DFT results

Formula	Space group	observed	Theory	Remark	ΔH_f [eV per atom]
Pt3ZrS3Se5	Pm	-	rev-vdW-DF2	-	-0.67
CuLuMgP2	P3m1	-	r2SCAN	-	-1.02
Ag3Na3Sb2	R-3m	-	PBEsol	-	-0.24
MoTa3Si2	Cmmm	-	mBEEF	doubtful: it includes the strain energy of another functional's geometry	-0.17
wurtzite LaN	P63mc	LaN (Fm-3m): formation enthalpy = -72 kcal/mol (298 K)	r2SCAN	-	-1.57
HgCd4S2Se3	R3m	-	PBEsol	-	-0.51
LaKGe2O6	Imm2	-	BEEF-vdW	-	-2.07
In2ZnCu2Se5	Cm	-	r2SCAN+SOC	doubtful: it includes the strain energy of another functional's geometry	-0.60
ordered Zr2BTe0.5Se0.5	P-6m2	-	MACE-MPA-0 (machine-learned potential)	-	-0.98
ordered Hf0.25Zr0.75VGe	I4mm	-	r2SCAN	-	-0.74
α-quartz SiO2	P3221	formation enthalpy = -910.7 kJ/mol, or -3.146 eV/atom (alpha quartz, single crystal, 298.15 K)	LDA	doubtful: it includes the strain energy of another functional's geometry	-3.15
GaBP2	P-4m2	-	HSE06	-	-0.25
V2Ta3N5	P-6m2	-	HSE06	doubtful: it includes the strain energy of another functional's geometry	-1.23
AuIn4Sb2As3	Imm2	-	BEEF-vdW	-	-0.05
SnPb2SrTe4	P2/m	-	r2SCAN+SOC	doubtful: it includes the strain energy of another functional's geometry	-0.75
Cu2AuPtPd	Cm	-	r2SCAN	-	-0.10
AlCu2La	P63/mmc	-	r2SCAN+D3(BJ)-ATM	-	-0.32
Al3CuPd2	P-3m1	-	LDA	-	-0.70
ordered Al2Hf0.5Zr0.5N2	P2/m	-	rev-vdW-DF2	doubtful: it includes the strain energy of another functional's geometry	-1.12
AlMo2	I4/mmm	-	PET-MAD-S 1.6 (machine-learned potential)	-	-0.19
Ag3Zn2Mg3	P-62m	-	HSE06	doubtful: it includes the strain energy of another functional's geometry	-0.09
Cd3S2Se	Cmc21	-	PET-OMAD-S (machine-learned potential)	-	-0.61
InLaCN2O2	P3m1	-	RPA@r2SCAN	-	-1.39
CuPdSc	Cmcm	-	r2SCAN	-	-0.60
V2Zn3O8	P-1	-	r2SCAN+rVV10	-	-2.15
Cs2SF4Cl2	I4/m	-	TPSS	doubtful: it includes the strain energy of another functional's geometry	-1.74
hexagonal antiperovskite Ba3NSb	P63/mmc	-	optPBE-vdW	-	-1.00
Y3C	Immm	-	HSE06	-	-0.26
InGa3P2Bi2	P-4m2	-	HSE06	doubtful: it includes the strain energy of another functional's geometry	-0.13
Ag2InAlS2Se2	C2	-	LAK	doubtful: it includes the strain energy of another functional's geometry	-0.76
InCdAsS	R3m	-	HSE06	-	-0.54
LaSbAs2O8	I-4	-	r2SCAN	-	-1.92